At the the study of a defect (r2SCAN, against HSE06's band edges) level, interstitial copper (Cu_{i}) in thortveitite (Sc2Si2O7) shows a defect formation energy at mid-gap under the most favorable growth conditions of 2.37 eV and a formation energy of interstitial Cu at mid-gap, referenced to elemental Cu of 2.37 eV.
According to r²SCAN, a (103) slab of Sn2Bi2O7 (P4_12_12, tetragonal) has a γ_surf of 1.09 J/m2.